Calculated properties

According to PBEsol (partly with r2SCAN force constants) + T-matrix and Boltzmann transport, P on Zn's site in zinc-blende ZnSe in F-43m (charge +1, no free-carrier scattering) (remark: the same calculation in r2SCAN missed its lab check on dopants that give free carriers; the defect's scattering is probably a little low; from a small supercell, whose images affect the defect strongly) has a defect concentration at which κ_latt(300 K) is 10% below its defect-free value of 3.1e+18 cm^-3 and a defect concentration at which κ_latt(300 K) is 50% below its defect-free value of 8.7e+19 cm^-3.